Simulation summary

When single Ag atom on free-standing monolayer 1H-WSe2 with a single W vacancy is calculated with HSE06+rVV10 on r²SCAN+rVV10 geometries (remark: the same calculation in r2SCAN+rVV10 missed its lab check), the Eb at the lowest-energy site, relative to the free atom (positive = bound) is 3.44 eV, the saddle-point energy for passing through, measured from the free-atom limit is -3.38 eV, the energy of the lowest-energy site referenced to the adatom on the pristine sheet is -2.83 eV and the energy at the top of the pass-through path measured from the adatom state on the pristine monolayer is -2.78 eV. When surface-bound CH3C on the (110) facet of molybdenum (A = 1.12 nm²) is calculated with RPBE//rev-vdW-DF2, the E_form per adsorbate (mean, 0.9 nm⁻², reference states CH4(g), H2(g)) is 1.35 eV, the E_form per adsorbate (mean, 1.8 nm⁻², reference states CH4(g), H2(g)) is 1.33 eV, the E_form per adsorbate (mean, 3.6 nm⁻², reference states CH4(g), H2(g)) is 1.32 eV, the E_form per adsorbate (mean, 5.3 nm⁻², reference states CH4(g), H2(g)) is 1.52 eV, the E_form per adsorbate (mean, 7.1 nm⁻², reference states CH4(g), H2(g)) is 1.65 eV and the E_form per adsorbate (mean, 8.0 nm⁻², reference states CH4(g), H2(g)) is 1.84 eV. We ran r²SCAN+rVV10 on MeSH adsorbed on amorphous HfO2 with 6.7 OH per nm² (coverage 0.84 × 10¹⁴ cm⁻², molecular state) (remark: not checked against measurements; one small patch, and a learned potential made the glass) and found that its adsorption energy, negative when adsorption is favourable is -0.86 eV. We ran r2SCAN on an antimony dopant on a zirconium site (Sb(Zr)) in m-zirconium dioxide (charge state -1) and found that its net atomic charge from Bader analysis for one O atom 2.0 Å from the center of the defect is -1.31 e, its O Bader charge averaged over 2 atoms located 2.1 Å from the center of the defect is -1.32 e, its O Bader charge averaged over 3 atoms located 2.5 Å from the center of the defect is -1.33 e, its net atomic charge from Bader analysis for one O atom 2.6 Å from the center of the defect is -1.33 e, its net atomic charge from Bader analysis for one Zr atom 3.3 Å from the center of the defect is 2.65 e and its net atomic charge from Bader analysis for one Zr atom 3.4 Å from the center of the defect is 2.65 e.